Computed values

According to PBEsol on r2SCAN geometries, one impact of a neutral 15 eV Ar atom on Si(100)-(2×1):Br with one Br per dimer Si atom (incident along the normal, aimed at a point 0.1 Å from the middle of the widest gap between the top atoms, on a line that passes 1.90 Å from Si 1.2 Å below the top and 0.15 Å from Si 2.5 Å below the top, slab at 0 K, at the moment of the greatest force on the projectile) (remark: not checked against measurements; one trajectory, not a mean) has a potential energy (relative to the slab at rest and the projectile far away) of 8.30 eV. According to PBEsol on r2SCAN geometries, one impact of a neutral 14.3 eV Xe atom on clean Pt(111) (45° off-normal incidence, aimed along a line 1.08 Å from one top-layer Pt atom and 1.87 Å from another, substrate temperature 0 K, at the instant of maximum force on the projectile) (remark: not checked against measurements; one trajectory, not a mean) has a potential energy (relative to the slab at rest and the projectile far away) of 5.33 eV. At the RPBE on r2SCAN geometries level, one impact of a neutral 50 eV Ar atom on amorphous SiO₂ with a free OH surface concentration of 1.4 × 10¹⁴ cm⁻² (incident at 30° from the normal, on a line that passes 1.84 Å from O 1.0 Å below the top and 1.53 Å from O 2.8 Å below the top, slab at 0 K, at the moment of the greatest force on the projectile) (remark: not checked against measurements; one trajectory, not a mean; a learned potential made the glass) shows a potential energy (relative to the slab at rest and the projectile far away) of 19.30 eV. At the RPBE on r2SCAN geometries level, one impact of a neutral 8 eV He atom on clean W(100) (incident along the normal, on a line that passes 1.81 Å from W at the top and 1.89 Å from W at the top, slab at 0 K, at the moment of the greatest force on the projectile) (remark: not checked against measurements; one trajectory, not a mean) shows a potential energy (relative to the slab at rest and the projectile far away) of 7.86 eV. At the r2SCAN meta-GGA level, one impact of a neutral 30 eV Ar atom on graphite (0001) substrate (incident along the normal, aimed at a point 0.1 Å from the middle of the widest gap between the top atoms, on a line that passes 1.32 Å from C at the top and 1.36 Å from C at the top, slab at 0 K, at the moment of the greatest force on the projectile) (remark: not checked against measurements; one trajectory, not a mean) shows a potential energy (relative to the slab at rest and the projectile far away) of 16.63 eV. At the r2SCAN meta-GGA level, one impact of a neutral 25 eV Cl atom on bare m-HfO₂(1̄11) surface (incident along the normal, on a line that passes 0.80 Å from O 1.2 Å below the top and 1.59 Å from Hf 1.2 Å below the top, slab at 0 K, at the moment of the greatest force on the projectile) (remark: not checked against measurements; one trajectory, not a mean) shows a potential energy (relative to the slab at rest and the projectile far away) of 12.62 eV. At the r2SCAN+rVV10 on r2SCAN geometries level, one impact of a neutral 25 eV Ar atom on Si0.5Ge0.5(100)-(2×1), with one Cl on each dimer atom (incident along the normal, aimed at a point 0.1 Å from the middle of the widest gap between the top atoms, on a line that passes 1.85 Å from Ge 1.2 Å below the top and 0.23 Å from Ge 2.5 Å below the top, slab at 0 K, at the moment of the greatest force on the projectile) (remark: not checked against measurements; one trajectory, not a mean) shows a potential energy (relative to the slab at rest and the projectile far away) of 17.47 eV. At the RPBE on r2SCAN geometries level, one impact of a neutral 5 eV H atom on clean Mo(110) (incident along the normal, on a line that passes 0.87 Å from Mo at the top and 0.84 Å from Mo 2.1 Å below the top, slab at 0 K, at the moment of the greatest force on the projectile) (remark: not checked against measurements; one trajectory, not a mean; leaves out the loss to the electrons, which may be larger) shows a potential energy (relative to the slab at rest and the projectile far away) of 1.37 eV.